| Compound | Space group | System | Functional | Remark | Result |
|---|---|---|---|---|---|
| In2Al5GaTe4S4 | Cm, no. 8 | - | TM | doubtful: the gap is so narrow that the bands may be crossed or inverted | computed band gap 0.11 eV |
| scandium indium aluminum nitride Sc3In2AlN6 | Amm2, no. 38 | point defect Pb_In (site 2 of 2), 25% Pb | r2SCAN+rVV10 | doubtful | net spin moment of the cell 0.332 μB; largest spin moment on one atom 0.062 μB |
| platinum nickel phosphide Pt6Ni5P | Immm, no. 71 | - | r2SCAN meta-GGA | - | formation energy -0.14 eV per atom |
| HfWO4 | P4/nmm | (100) surface, 5.3 Å film | PET-OMat-S (machine-learned potential) | doubtful: the cells may differ in a second way, such as a distortion that only some of them made, so their differences needn't come from the stated change | surface energy 1.72 J/m² |
| zirconium tin sulfide ZrSnS4 | - | neutral point defect Sn_Zr in a sheet, 36-atom cell | optPBE-vdW | - | ionization potential 6.86 eV |
| Zn2Si2PAs3 | C2, no. 5 | point defect Te_P, 1 in 4 | PBEsol+D3 | doubtful: it includes the strain energy of another functional's geometry | substitution energy 1.67 eV |
| 1T-TiS2 | - | point defect Cr_Ti, 1 in 9 | r2SCAN+rVV10 | doubtful: the moment doesn't fit the electron count, so bands are partly filled on this k-mesh | net spin moment of the cell 2.742 μB; largest spin moment on one atom 2.677 μB |
| GaAlPSb | Pm, no. 6 | neutral point defect V_P (site 2 of 3), 24-atom cell | r2SCAN meta-GGA | - | mean outward shift of the defect site's first shell of neighbours -0.159 Å; largest shift of a host atom 0.518 Å |